Simulation summary

Within HSE06 on r2SCAN+rVV10 geometries, Y/Nb co-doped tetragonal ZrO2 (P42/nmc) with 6.25% Y and 6.25% Nb on the cation sites (fully relaxed, single Zr28Y2Nb2O64 SQS) (remark: the same calculation in r2SCAN+rVV10 missed its lab check) is found to have a total energy difference with respect to the polar Pca2_1 polymorph of 14.4 meV per formula unit.
antipolar o-HfO2 (Pbca) containing 6.25% Y and 3.12% Si on a cation basis plus compensating V_O on 1.56% of the O sublattice (fully relaxed, single Hf29Y2SiO63 SQS) was studied in DFT (LDA) (remark: not checked against measurements), where its total energy difference with respect to the polar Pca2_1 polymorph equals -13.1 meV per formula unit.
P42/nmc-phase Hf0.5Zr0.5O2 with 12.5% Gd and 6.25% Ti cation substitution, compensated by vacancies on 3.12% of the O sites (fully relaxed, single Hf13Zr13Gd4Ti2O62 SQS) was studied in r2SCAN+rVV10 (remark: this method missed its lab check; the polar phase is strongly distorted; the tetragonal cell is distorted, and is tetragonal only on average), where its total energy difference with respect to the polar Pca2_1 polymorph equals -20.9 meV per formula unit.
Within DFT (LDA), Zn:Hf0.5Zr0.5O2 in the antipolar Pbca phase, 9.38 cation% Zn, with compensating V_O on 4.69% of O sites (fully relaxed, single Zr15Hf14Zn3O61 SQS) (remark: not checked against measurements) is found to have a total energy difference with respect to the polar Pca2_1 polymorph of -10.4 meV per formula unit.
Within DFT (r2SCAN), P42/nmc-phase Hf0.5Zr0.5O2 whose cation sites are 12.5% La and whose anion sites are 6.25% F (fully relaxed, single Hf14Zr14La4O60F4 SQS) (remark: the same calculation in r2SCAN+rVV10 missed its lab check; the tetragonal cell is distorted, and is tetragonal only on average) is found to have a total energy difference with respect to the polar Pca2_1 polymorph of 14.1 meV per formula unit.
Hf0.5Zr0.5O2 in the orthorhombic Pbcn structure with 6.25% Sc and 6.25% Ta substitution on the cation sublattice (fully relaxed, single Hf14Zr14Sc2Ta2O64 SQS) was studied in DFT (LDA) (remark: not checked against measurements), where its total energy difference with respect to the polar Pca2_1 polymorph equals 129.3 meV per formula unit.
Ni:HfO2 in the antipolar Pbca phase, 6.25 cation% Ni, with compensating V_O on 3.12% of O sites (fully relaxed, single Hf30Ni2O62 SQS) was studied in DFT-PBEsol (remark: not checked against measurements), where its total energy difference with respect to the polar Pca2_1 polymorph equals -8.0 meV per formula unit.
Within DFT-PBEsol, lanthanum- and aluminum-doped HfO2 in the nonpolar Pbcn o-phase (3.12% and 3.12% of cation sites, respectively) with a compensating oxygen deficiency of 1.56% of the O sites (fully relaxed, single Hf30LaAlO63 SQS) (remark: not checked against measurements) is found to have a total energy difference with respect to the polar Pca2_1 polymorph of 62.7 meV per formula unit.